First-principles data

Within PBEsol+DMFT at 600 K with a fixed double counting, paramagnetic, Hf₂V (P-3m1) is found to have a paramagnetic DMFT band gap of 0.0 eV, a highest DMFT-calculated instantaneous local moment along the quantization axis of 2.43 μB and a largest PM-state long-lived site magnetic moment along one axis calculated with DMFT of 1.71 μB.

Within r²SCAN+DMFT at 600 K with a fixed double counting, paramagnetic, Ni₈Be₃AlSi₄ (R3) (double counting: fixed, bands: r2scan, kelvin: 600) is found to have a paramagnetic DMFT band gap of 0.0 eV, a correlation-induced mass enhancement calculated with DMFT of 1.15, a coefficient of the T-linear electronic heat capacity per formula unit in DMFT of 6.1 mJ/(mol K²), a largest PM-state long-lived site magnetic moment along one axis calculated with DMFT of 0.03 μB and a highest DMFT-calculated instantaneous local moment along the quantization axis of 0.92 μB.

Co4Ni4Pd (I4/mmm) (j: 0.44, double counting: fixed, bands: r2scan, kelvin: 300) was studied in r²SCAN+DMFT at 300 K with J = 0.44 eV and a fixed double counting, paramagnetic, where its paramagnetic DMFT band gap equals 0.0 eV, its largest PM-state long-lived site magnetic moment along one axis calculated with DMFT equals 0.39 μB and its highest DMFT-calculated instantaneous local moment along the quantization axis equals 1.44 μB.

Within r²SCAN+DMFT at 600 K with a fixed double counting, paramagnetic, Hf₃FeCo₂N (Fd-3m) (double counting: fixed, kelvin: 600) is found to have a paramagnetic DMFT band gap of 0.0 eV, a largest PM-state long-lived site magnetic moment along one axis calculated with DMFT of 0.90 μB and a highest DMFT-calculated instantaneous local moment along the quantization axis of 2.01 μB.

Within r²SCAN+DMFT at 600 K with a fixed double counting, paramagnetic, Co8Ir2Pd9Sn (P4/mmm) (double counting: fixed, bands: r2scan, kelvin: 600) is found to have a paramagnetic DMFT band gap of 0.0 eV, a largest PM-state long-lived site magnetic moment along one axis calculated with DMFT of 1.31 μB and a highest DMFT-calculated instantaneous local moment along the quantization axis of 1.77 μB.

MgCoO₃ (P-1) (u: 11.0, double counting: following, bands: pbesol, kelvin: 600) was studied in PBEsol+DMFT at 600 K with U = 11 eV, paramagnetic, where its paramagnetic DMFT band gap equals 0.0 eV, its largest PM-state long-lived site magnetic moment along one axis calculated with DMFT equals 1.01 μB and its highest DMFT-calculated instantaneous local moment along the quantization axis equals 1.57 μB.

Within PBEsol+DMFT at 600 K with a fixed double counting, paramagnetic, NiAl₅Si₂P₈ (I-4m2) (double counting: fixed, bands: pbesol, kelvin: 600) is found to have a paramagnetic DMFT band gap of 0.0 eV, a correlation-induced mass enhancement calculated with DMFT of 1.82, a coefficient of the T-linear electronic heat capacity per formula unit in DMFT of 23.7 mJ/(mol K²), a largest PM-state long-lived site magnetic moment along one axis calculated with DMFT of 0.40 μB and a highest DMFT-calculated instantaneous local moment along the quantization axis of 1.00 μB.

MgCo₂Be₈Si (P-4m2) (double counting: fixed, bands: r2scan, kelvin: 600) was studied in r²SCAN+DMFT at 600 K with a fixed double counting, paramagnetic, where its paramagnetic DMFT band gap equals 0.0 eV and its correlation-induced mass enhancement calculated with DMFT equals 1.13.

Ti₂FeRh₂Sn₂ (P-4m2) (double counting: fixed, bands: r2scan, kelvin: 600) was studied in r²SCAN+DMFT at 600 K with a fixed double counting, paramagnetic, where its paramagnetic DMFT band gap equals 0.0 eV, its largest PM-state long-lived site magnetic moment along one axis calculated with DMFT equals 0.82 μB and its highest DMFT-calculated instantaneous local moment along the quantization axis equals 1.81 μB.

Within r²SCAN+DMFT at 600 K with a fixed double counting, paramagnetic, MAX-phase Mn₂GaC (double counting: fixed, bands: r2scan, kelvin: 600) is found to have a paramagnetic DMFT band gap of 0.0 eV.

Sc3NbO (Pm-3m) was studied in PBEsol+DMFT at 600 K with a fixed double counting, paramagnetic, where its paramagnetic DMFT band gap equals 0.0 eV, its correlation-induced mass enhancement calculated with DMFT equals 1.11, its coefficient of the T-linear electronic heat capacity per formula unit in DMFT equals 19.6 mJ/(mol K²), its DMFT local moment μ_loc (instantaneous) equals 1.85 μB and its long-time local moment from DMFT equals 0.40 μB.

Within r²SCAN+DMFT at 600 K with a fixed double counting, paramagnetic, LaYFe₂Si₂ (P4/nmm) (double counting: fixed, bands: r2scan, kelvin: 600) is found to have a paramagnetic DMFT band gap of 0.0 eV, a correlation-induced mass enhancement calculated with DMFT of 1.40, a coefficient of the T-linear electronic heat capacity per formula unit in DMFT of 23.1 mJ/(mol K²), a largest PM-state long-lived site magnetic moment along one axis calculated with DMFT of 0.50 μB and a highest DMFT-calculated instantaneous local moment along the quantization axis of 1.79 μB.

Within PBEsol+DMFT at 600 K with a fixed double counting, paramagnetic, MnCoGa₄ (P4/mmm) (double counting: fixed, bands: pbesol, kelvin: 600) is found to have a paramagnetic DMFT band gap of 0.0 eV, a long-time local moment from DMFT of 2.50 μB and a DMFT local moment μ_loc (instantaneous) of 2.95 μB.

Co₃Ni (Pmmn) (double counting: fixed, bands: r2scan, kelvin: 600) was studied in r²SCAN+DMFT at 600 K with a fixed double counting, paramagnetic, where its paramagnetic DMFT band gap equals 0.0 eV, its largest PM-state long-lived site magnetic moment along one axis calculated with DMFT equals 0.73 μB and its highest DMFT-calculated instantaneous local moment along the quantization axis equals 1.58 μB.

Within PBEsol+DMFT at 600 K with a fixed double counting, paramagnetic, Nb₂MnB₂ (P4/mbm) (double counting: fixed, kelvin: 600) is found to have a paramagnetic DMFT band gap of 0.0 eV, a correlation-induced mass enhancement calculated with DMFT of 1.50, a coefficient of the T-linear electronic heat capacity per formula unit in DMFT of 14.7 mJ/(mol K²), a largest PM-state long-lived site magnetic moment along one axis calculated with DMFT of 0.60 μB and a highest DMFT-calculated instantaneous local moment along the quantization axis of 1.98 μB.

Within PBEsol+DMFT at 600 K with a fixed double counting, paramagnetic, YFeC (Pnma) (double counting: fixed, bands: pbesol, kelvin: 600) is found to have a paramagnetic DMFT band gap of 0.0 eV, a correlation-induced mass enhancement calculated with DMFT of 1.92, a coefficient of the T-linear electronic heat capacity per formula unit in DMFT of 15.9 mJ/(mol K²), a largest PM-state long-lived site magnetic moment along one axis calculated with DMFT of 0.70 μB and a highest DMFT-calculated instantaneous local moment along the quantization axis of 1.82 μB.

Within r²SCAN+DMFT at 600 K with a fixed double counting, paramagnetic, NbMnBe₂ (R-3m) (double counting: fixed, bands: r2scan, kelvin: 600) is found to have a paramagnetic DMFT band gap of 0.0 eV, a largest PM-state long-lived site magnetic moment along one axis calculated with DMFT of 0.80 μB and a highest DMFT-calculated instantaneous local moment along the quantization axis of 2.11 μB.

Sc₂WMn₆ (I4₁/amd) (double counting: fixed, bands: r2scan, kelvin: 600) was studied in r²SCAN+DMFT at 600 K with a fixed double counting, paramagnetic, where its paramagnetic DMFT band gap equals 0.0 eV, its largest PM-state long-lived site magnetic moment along one axis calculated with DMFT equals 0.52 μB and its highest DMFT-calculated instantaneous local moment along the quantization axis equals 2.03 μB.

Within r²SCAN+DMFT at 600 K with a fixed double counting, paramagnetic, Mn₃Fe₃Si₂B (P-62m) (double counting: fixed, bands: r2scan, kelvin: 600) is found to have a paramagnetic DMFT band gap of 0.0 eV, a long-time local moment from DMFT of 2.24 μB and a DMFT local moment μ_loc (instantaneous) of 2.75 μB.

Within PBEsol+DMFT at 600 K with a fixed double counting, paramagnetic, La2RuZn4 (P4/nmm) is found to have a paramagnetic DMFT band gap of 0.0 eV, a correlation-induced mass enhancement calculated with DMFT of 1.00, a coefficient of the T-linear electronic heat capacity per formula unit in DMFT of 5.0 mJ/(mol K²), a highest DMFT-calculated instantaneous local moment along the quantization axis of 1.43 μB and a largest PM-state long-lived site magnetic moment along one axis calculated with DMFT of 0.10 μB.

Nb₁₂Mn₃Fe (Fm-3) (double counting: fixed, bands: r2scan, kelvin: 600) was studied in r²SCAN+DMFT at 600 K with a fixed double counting, paramagnetic, where its paramagnetic DMFT band gap equals 0.0 eV, its correlation-induced mass enhancement calculated with DMFT equals 1.22, its coefficient of the T-linear electronic heat capacity per formula unit in DMFT equals 38.1 mJ/(mol K²), its largest PM-state long-lived site magnetic moment along one axis calculated with DMFT equals 0.48 μB and its highest DMFT-calculated instantaneous local moment along the quantization axis equals 2.13 μB.

Within PBEsol+DMFT at 600 K, paramagnetic, MnNbN (P4/nmm) (double counting: following, bands: pbesol, kelvin: 600) is found to have a paramagnetic DMFT band gap of 0.0 eV, a correlation-induced mass enhancement calculated with DMFT of 2.59, a coefficient of the T-linear electronic heat capacity per formula unit in DMFT of 28.4 mJ/(mol K²), a largest PM-state long-lived site magnetic moment along one axis calculated with DMFT of 1.19 μB and a highest DMFT-calculated instantaneous local moment along the quantization axis of 2.23 μB.

KFe₄N₄ (I4/m) (double counting: fixed, bands: r2scan, kelvin: 600) was studied in r²SCAN+DMFT at 600 K with a fixed double counting, paramagnetic, where its paramagnetic DMFT band gap equals 0.0 eV, its largest PM-state long-lived site magnetic moment along one axis calculated with DMFT equals 1.08 μB and its highest DMFT-calculated instantaneous local moment along the quantization axis equals 2.17 μB.

CsCl-type VMn (double counting: fixed, bands: r2scan, kelvin: 600) was studied in r²SCAN+DMFT at 600 K with a fixed double counting, paramagnetic, where its paramagnetic DMFT band gap equals 0.0 eV, its correlation-induced mass enhancement calculated with DMFT equals 1.21, its long-time local moment from DMFT equals 0.09 μB and its DMFT local moment μ_loc (instantaneous) equals 1.84 μB.

Pd6CuCd5 (Immm) was studied in PBEsol+DMFT at 600 K with a fixed double counting, paramagnetic, where its paramagnetic DMFT band gap equals 0.0 eV, its correlation-induced mass enhancement calculated with DMFT equals 1.00, its coefficient of the T-linear electronic heat capacity per formula unit in DMFT equals 5.7 mJ/(mol K²), its highest DMFT-calculated instantaneous local moment along the quantization axis equals 0.45 μB and its largest PM-state long-lived site magnetic moment along one axis calculated with DMFT equals 0.01 μB.

Within r²SCAN+DMFT at 600 K with a fixed double counting, paramagnetic, Zr₂Fe₂Sn (P4/mbm) (double counting: fixed, bands: r2scan, kelvin: 600) is found to have a paramagnetic DMFT band gap of 0.0 eV, a largest PM-state long-lived site magnetic moment along one axis calculated with DMFT of 0.72 μB and a highest DMFT-calculated instantaneous local moment along the quantization axis of 1.82 μB.

Within r²SCAN+DMFT at 600 K with a fixed double counting, paramagnetic, Cr₃Fe₃Ge₂B (P-62m) (double counting: fixed, bands: r2scan, kelvin: 600) is found to have a paramagnetic DMFT band gap of 0.0 eV, a long-time local moment from DMFT of 1.47 μB and a DMFT local moment μ_loc (instantaneous) of 2.45 μB.

Within r²SCAN+DMFT at 600 K with a fixed double counting, paramagnetic, Li₄ZnTi₈V₄N₁₇ (I4/m) (double counting: fixed, bands: r2scan, kelvin: 600) is found to have a paramagnetic DMFT band gap of 0.0 eV, a correlation-induced mass enhancement calculated with DMFT of 1.25, a coefficient of the T-linear electronic heat capacity per formula unit in DMFT of 20.4 mJ/(mol K²), a largest PM-state long-lived site magnetic moment along one axis calculated with DMFT of 0.23 μB and a highest DMFT-calculated instantaneous local moment along the quantization axis of 1.67 μB.

Within r²SCAN+DMFT at 600 K with a fixed double counting, paramagnetic, FeIrGa (Pnma) (double counting: fixed, kelvin: 600) is found to have a paramagnetic DMFT band gap of 0.0 eV.

Within r²SCAN+DMFT at 600 K with a fixed double counting, paramagnetic, iron ditelluride (C2/m) (double counting: fixed, bands: r2scan, kelvin: 600) is found to have a paramagnetic DMFT band gap of 0.0 eV, a largest PM-state long-lived site magnetic moment along one axis calculated with DMFT of 0.85 μB and a highest DMFT-calculated instantaneous local moment along the quantization axis of 1.78 μB. Experimentally, FeTe2 (marcasite, Pnnm) has a band gap of 0.92 eV (polycrystal, thermal gap, from data above 600 K).

Fe2TiAl (Fm-3m) (double counting: fixed, bands: pbesol, kelvin: 600) was studied in PBEsol+DMFT at 600 K with a fixed double counting, paramagnetic, where its paramagnetic DMFT band gap equals 0.0 eV, its correlation-induced mass enhancement calculated with DMFT equals 1.50, its coefficient of the T-linear electronic heat capacity per formula unit in DMFT equals 20.4 mJ/(mol K²), its largest PM-state long-lived site magnetic moment along one axis calculated with DMFT equals 0.40 μB and its highest DMFT-calculated instantaneous local moment along the quantization axis equals 1.73 μB.

cubic perovskite strontium chromite (double counting: following, bands: r2scan, kelvin: 600) was studied in r²SCAN+DMFT at 600 K, paramagnetic, where its paramagnetic DMFT band gap equals 0.0 eV, its largest PM-state long-lived site magnetic moment along one axis calculated with DMFT equals 1.66 μB and its highest DMFT-calculated instantaneous local moment along the quantization axis equals 2.25 μB.